DFT results

1. LiF(100) slab, reaction Li* + F* + Hdmae(g) → Li(dmae)* + HF(g) (dmae = 2-dimethylaminoethoxide) at a top Li atom (originally bonded to 5 F), 1.18 nm² cell: rev-vdW-DF2//r2SCAN+rVV10 (remark: not checked against measurements) ligand-uptake reaction energy 0.75 eV
2. F-terminated Si(100)-(2×1) (one F per dimer atom), one impact of a neutral 25 eV Kr atom, incident along the normal, on a line that passes 1.31 Å from Si 2.5 Å below the top and 0.63 Å from Si 3.9 Å below the top, slab at 0 K, depths below the host's highest atom, negative above it: r2SCAN molecular dynamics (remark: one trajectory, not a mean) slab kinetic energy at 1.3 fs 0.00 eV, slab kinetic energy at 9.8 fs 0.00 eV, slab kinetic energy at 18.4 fs 0.02 eV, slab kinetic energy at 27.2 fs 0.20 eV, slab kinetic energy at 36.1 fs 0.90 eV, slab kinetic energy at 45.1 fs 1.43 eV
3. amorphous In-Ga-Zn-O (In:Ga:Zn = 4:1:1), O atom (bonded to 1 In, 1 Ga and 1 Zn; 3.76 Å from the defect) at an O vacancy (charge +2; the missing O was bonded to 2 In, 1 Ga and 1 Zn; nearest metals Zn at 2.2 Å, Ga at 2.3 Å, In at 2.5 Å, In at 2.5 Å and Ga at 3.2 Å): HSE06 on r2SCAN geometries (remark: such values missed their lab check; a learned potential made the glass; includes a lasting rearrangement of the glass) ¹⁷O C_Q 5.43 MHz
4. ferromagnetic Ni(111) slab with one Ag-for-Ni substitution 4.0 Å below the surface: RPBE on rescaled rev-vdW-DF2 geometries (remark: the same calculation in rev-vdW-DF2 missed its lab check on pure metals) Ag-for-Ni substitutional energy E$_{subst}$ (reference states: pure solid Ag, pure ferromagnetic solid Ni) 1.17 eV
5. amorphous In-Zn oxide (In:Zn = 1:1), O atom (bonded to 2 In and 2 Zn; 2.39 Å from the defect) at an O vacancy with one H 4.2 Å away (charge +1; as H on metal; the missing O was bonded to 3 In and 1 Zn; the metals nearest to the vacant site are In at 2.0 Å, In at 2.3 Å, In at 2.5 Å, Zn at 2.6 Å and Zn at 2.6 Å): LAK on r2SCAN geometries (remark: such values missed their lab check; a learned potential made the glass) ¹⁷O C_Q 1.15 MHz
6. F adatom on freestanding 1L-WS$_2$ (2H, biaxial strain ε = +2%): rev-vdW-DF2 (remark: not checked against measurements) neutral defect formation energy referenced to F$_2$ gas -0.51 eV
7. Si on Ge's site in free-standing monolayer GeS (puckered): DFT-HSE06 (remark: such values missed their lab check) (0/+) level relative to the valence band maximum 0.16 eV, donor ionization energy (0/+) 2.30 eV, absolute (+1/0) transition level (vacuum level = 0) -5.44 eV
8. Si dangling bond with three N back-bonds plus an added F atom near the interface between Si$_3$N$_4$ and GaN(1$\bar{1}$00), 4.5 Å into the amorphous Si3N4 from interface 1: DFT-r2SCAN (remark: one site in one model; shallow levels aren't counted; a lower structure may be missing) equilibrium defect charge state across the full band gap of GaN 0.00 e
9. HCO on Rh(111) at an initial Cp coverage of 1.3 nm⁻², 1.57 nm² cell: RPBE//rev-vdW-DF2 (remark: the same calculation in rev-vdW-DF2 missed its lab check on clean surfaces) formation energy relative to CH$_4$(g), H$_2$O(g) and H$_2$(g) 1.93 eV
10. amorphous indium-gallium oxide (1:2 In:Ga), O atom (bonded to 1 In and 2 Ga at 1.87 to 2.11 Å), defect-free, quenched sample 3: LAK on r2SCAN geometries (remark: such values missed their lab check; a learned potential made the glass) ¹⁷O C_Q 5.72 MHz
11. polar o-phase (Pca21) ZrO$_2$ (100) film with 6 layers of metal ions and vacuum on both sides, polar axis c, 1×2 cell, bare, doped with 1 Hf for Zr per 51 Å² cell, dopants in the second cation layer: r2SCAN+rVV10 (remark: not checked against measurements; the doped film is only metastable) mean doping-induced bond-vector change in cation layer 1 from the dopant-side face 0.01 Å, mean doping-induced bond-vector change in cation layer 2 from the dopant-side face 0.02 Å, mean doping-induced bond-vector change in cation layer 3 from the dopant-side face 0.01 Å, mean doping-induced bond-vector change in cation layer 4 from the dopant-side face 0.00 Å, mean doping-induced bond-vector change in cation layer 5 from the dopant-side face 0.00 Å, mean doping-induced bond-vector change in cation layer 6 from the dopant-side face 0.00 Å
12. reaction Ir(EtCp)(cod)* → Ir(cod)* + (EtCp)* on Ir(211) precovered with 7.7 NH per nm², 1.82 nm² cell, cod: 1,5-cyclooctadiene: harmonic transition-state theory on optB88-vdW//rev-vdW-DF2 (remark: the same calculation in rev-vdW-DF2 missed its lab check on clean surfaces' barriers; an adsorbed state may be short-lived; the saddle has no imaginary mode on a rigid slab; DFT didn't follow the whole path; may be too fast, as any rise to the separated fragments isn't counted) log₁₀ of the forward rate constant k$_f$ (s⁻¹) at 200 °C 1.4, log₁₀ of the forward rate constant k$_f$ (s⁻¹) at 300 °C 3.4, log₁₀ of the forward rate constant k$_f$ (s⁻¹) at 400 °C 4.9
13. MgO (Fm-3m), Ga on Mg's site, charge 0, spin 1/2, about Oh symmetry, nucleus: O with 6 Mg at 2.10 to 2.11 Å, 4.71 Å from the atom with the most spin, mean of 24 alike: DD-PBE0 on HSE06 geometries (remark: this charge is never the stable one) isotropic hyperfine parameter a for ¹⁷O -4.35 MHz, anisotropic ¹⁷O hyperfine coupling constant b (A∥ = a + 2b) -0.22 MHz, quadrupolar coupling constant χ of oxygen-17 0.13 MHz, net spin within the atom's Voronoi cell 0.002 electrons
14. SiF$_4$ adsorbed on Ru/Si-terminated CsCl-type RuSi(110) precovered with 14.4 Si per nm², 0.97 nm² cell: optB88-vdW//rev-vdW-DF2 (remark: the same calculation in rev-vdW-DF2 missed its lab check on clean surfaces) E$_{ads}$ (negative if bound) -0.30 eV, change in adsorption energy relative to the clean surface (positive = weaker binding) -0.02 eV
15. aqueous cleavage of the Si-H bond of Si-H at a corner of a ten-atom cage cut from silicon and capped with H, as on a (111) face (a cluster model of silicon) by F⁻ with NH4⁺, 3 further explicit waters, etchant at 1 mol/L, its parts already together, associative path: ωB97M-V/SMD//B3LYP-D4 (remark: this method missed its lab check) gas-phase electronic component of the free-energy barrier at 25 °C 37.2 kJ mol⁻¹, ΔΔG‡_solv (continuum model, 25 °C) 57.0 kJ mol⁻¹, zero-point component ΔE$_{ZPE}$ of the Gibbs activation energy at 25 °C -12.8 kJ mol⁻¹, thermal contribution to the activation enthalpy (excluding zero-point energy) at 25 °C 3.2 kJ mol⁻¹, activation entropy term −TΔS‡ at 25 °C 49.5 kJ mol⁻¹
16. Ru(0001)-p(2×2)-O (θ = 1/4, hcp sites), Si atom (in C8H20N2Si; bonded to 2 N, and to O and Ru of the surface) of reacted SiH2(NHtBu)2 (split into C8H20N2Si (on O and Ru) and 2 × H (on Ru)), coverage 0.57 per nm²: RPBE ΔSCF on r2SCAN+rVV10 geometries (remark: its lab check passed, but had no case like this; other products may be lower) BE(Si 2p3/2) relative to the Fermi edge with single-line experimental calibration 100.53 eV
17. bare (010) β-Ga$_2$O$_3$, intact adsorbed SiMe3(NMe2), coverage 0.73 per nm²: r2SCAN on r2SCAN+rVV10 geometries (remark: the surface is metastable, as it has a lower form) ΔE$_{vac}$ (adsorbate-covered minus adsorbate-free surface) -1.24 eV
18. breaking of the Sc-N bond in a cluster model of ScN, ScF$_2$(H$_2$O)-NHSc(OH)$_2$(H$_2$O), on reaction with H$_3$PO$_4$ in the aqueous phase, 3 further explicit waters, etchant at 1 mol/L, a path on which the metal first binds the new group: PBE0-D3(BJ)/SMD//B3LYP-D4 (remark: this method missed its lab check; the metal has fewer neighbors than in many solids, so may react far more easily than its film; the metal may hold too few waters; ωB97M-V's barriers on metals are below measured ones; forms with a further bridge, which can be much lower, were left out) activation free energy at 25 °C (largest rise from the reactants or any earlier minimum, on or off the pathway) 56.0 kJ mol⁻¹, log10 of the per-bond transition state theory rate in s⁻¹ at 25 °C in 1 M etchant 3.0
19. an O vacancy with added H near the interface of amorphous La2O3 on amorphous SiO2, 3.1 Å into the amorphous La2O3 from interface 1: DFT-HSE06 (remark: one site in one model; a lower electronic state wasn't relaxed; not checked against measurements) detachment energy of hydrogen as a free atom, with the charge state staying at -1 3.43 eV, binding energy of H relative to a free H atom (positive if bound), Fermi level at the CBM of amorphous La$_2$O$_3$ 3.43 eV
20. Sb substituting for Si at the coincidence interface of tetragonal MoSi2(110) with N-terminated wurtzite AlN(000-1), one solute atom per 0.71 nm², matched at 4:9 surface cells, rotated by 0.1°, AlN strained by -2.8% and -3.1%: RPBE (remark: not checked against measurements; an idealized interface, with no sites tried inside the AlN) energy of the solute at its most stable segregation site minus that on a substitutional site in bulk MoSi$_2$ -1.09 eV
21. transition state of the gas-phase protolysis MnCp2 + HI → MnCpI + CpH, sextet path: ωB97X-D3(BJ) r(H–C) for the bond being formed 1.97 Å, MBO(H···C) for the bond being formed 0.10
22. Mo (Im$\bar{3}$m), substitutional-interstitial Ni-O pair (Ni on the Mo site), 108-site supercell, 1.95 Å apart, sharing no host neighbours, O beside 5 Mo: DFT-r2SCAN (remark: not checked against measurements; the interaction reaches far, so further shells and periodic images may matter) E$_b$ (positive if bound) 1.168 eV
23. AlClI adsorbed on Al/Cu-terminated θ-CuAl$_2$(101): optB88-vdW//rev-vdW-DF2 (remark: the same calculation in rev-vdW-DF2 missed its lab check) formation energy (reference phases: Al(s), HCl(g), HI(g), H$_2$(g)) -3.25 eV
24. amorphous In-Ga-Zn oxide (In:Ga:Zn = 1:2:1), O atom (bonded to 2 In, 1 Ga and 1 Zn at 1.85 to 2.33 Å), defect-free, quenched sample 8: LAK on r2SCAN geometries (remark: such values missed their lab check; a learned potential made the glass; the sign means little, as η is near 1) ¹⁷O C_Q -1.93 MHz